{"compound": "InAlCl6", "space_group": "C2", "method": "r2SCAN+D3(BJ)", "electron effective mass [m_e]": 0.90}
{"compound": "BeZnSnSiAs₄", "space_group": "I4̄", "method": "LDA", "electron effective mass [m_e]": 0.28}
{"compound": "AgCuSc₂S₄", "space_group": "I4̄2m", "method": "PBEsol", "electron effective mass [m_e]": 1.34}
{"compound": "CdPbTe2", "space_group": "R3m", "method": "r2SCAN", "electron effective mass [m_e]": 0.49}
{"compound": "Cs₂GeS₃", "space_group": "C2/m", "method": "optB88-vdW", "electron effective mass [m_e]": 1.34}
{"compound": "CsKC₈N₆", "space_group": "Cm", "method": "PBEsol", "remark": "doubtful", "electron effective mass [m_e]": 3.94}
{"compound": "K₂SnCl₂I₄", "space_group": "C2/m", "method": "r2SCAN", "electron effective mass [m_e]": 0.46}
{"compound": "InGa₂BAsP₃", "space_group": "Cm", "method": "vdW-DF2", "electron effective mass [m_e]": 0.16}
{"compound": "MgZn₄Se₃Te₂", "space_group": "R3m", "method": "PBEsol+D3", "electron effective mass [m_e]": 0.10}
{"compound": "CdZn₇S₅Se₃", "space_group": "P3m1", "method": "r2SCAN+rVV10", "electron effective mass [m_e]": 0.17}
{"compound": "CsBrI₂", "space_group": "R3̄m", "method": "PBEsol", "electron effective mass [m_e]": 0.62}
{"compound": "AlPS₂Te₂", "space_group": "P1", "method": "LDA", "electron effective mass [m_e]": 0.78}